Calculated properties

When the surface reaction CH$_3$CCH$_2$(ads) + O(ads) → CH$_3$CCH(ads) + OH(ads) on W(110) is calculated with rev-vdW-DF2 (remark: not checked against measurements), the reaction energy relative to isolated adsorbed species, without coadsorbate interactions is -0.08 eV.